DFT results

Compound  Symmetry  System  Functional  Remark  VBM depth below vacuum [eV]  expt.
MgSbSe2I  C2/m  (100) surface, 19.8 Å film  HSEsol  -  5.93  -
Cs2OsCl5Br  I4mm  (100) surface, 10.9 Å film  r²SCAN  -  5.42  -
Cs2AgFeCl6(1 1 0)  Fm-3m  7.1 Å thin film  GGA-PBEsol  not the ground state  5.85  -
BaZnTiSe4(1 0 1)  P4/nbm  9.6 Å thin film  mBEEF  -  5.60  -
Hf2PtSe4Te2  Cm  freestanding sheet, 1-layer slab  TASK  doubtful  4.94  -
BaAl2Te4(1 0 1)  P4/nbm  5.2 Å thin film  N12  -  4.76  -
HgBr2  P-3m1  freestanding sheet, N = 4 layers  mBEEF  -  7.53  -
RhAsS(1 1 0)  P213  4.1 Å thin film  r2SCAN+D3(BJ)-ATM  -  5.29  -
Rb2MoO2S2  C2/c  (001) surface, 4.2 Å film  GGA-PBEsol  -  5.56  -
rhombohedral In2O3(11-20)  -  11.0 Å thin film  r2SCAN+rVV10  -  6.89  In2O3 (Ia-3): ionisation energy = 8.15 eV
CsSnS3  -  thin (110)-oriented layer, approximately 7 Å thick, with Te on the outermost S sites  TM  -  5.00  -
double perovskite Ca2CoTeO6(0 1 0)  -  8.4 Å thin film  HSE  -  6.40  -